Simulation summary

rock-salt TiC by r²SCAN -> volumetric mass density 4.91 g/cc, E$_{compound}$ − E$_{competing}$ phases -48 meV atom⁻¹, crystal binding energy relative to isolated atoms 7.13 eV/atom, D(E$_F$) 0.12 per eV per atom [measured: density = 4.9 g/cm³ (fibre), cohesive energy = 7.33 eV per atom (NaCl type)]
GaSb/In0.5625Ga0.4375As on InAs0.8125P0.1875(110) by HSE06 + spin-orbit coupling -> conduction band offset E$_c$(In$_{0.5625}$Ga$_{0.4375}$As) − E$_c$(GaSb) -1.05 eV, valence band offset E$_v$(GaSb) − E$_v$(In$_{0.5625}$Ga$_{0.4375}$As) 0.588 eV, theoretical E$_g$(GaSb) 0.662 eV, theoretical E$_g$(In$_{0.5625}$Ga$_{0.4375}$As) 0.201 eV
K$_3$Sb(10$\bar{1}$1)/monoclinic Ga$_2$O$_3$(100) interface by r2SCAN+rVV10 -> work of interfacial separation 0.653 J/m^2, closest atomic contact across the interface 2.76 Å, interfacial dipole -2.15 eV
P4/mmm Ba2Nb5O9(001) on Immm CsS(101) by r2SCAN+rVV10 with HSE06 band edges (remark: this method failed a lab check: a barrier's change between two metals on one substrate) -> Schottky barrier Φ$_n$ 0.935 eV, Schottky barrier Φ$_p$ 1.77 eV